compound; space group; system; method; unit cell dimension a [Å]; b lattice parameter [Å]; lattice parameter c [Å]; average distance from the dopant site to its 6 nearest neighbors [Å]; ΔV_atom/V_atom [%]
sodium thallium iron oxide (Na2TlFeO4); P2/m; Sn atom occupying a Tl lattice site, 1 out of 4; r²SCAN; 5.542; 3.197; 5.700; 2.095; -0.805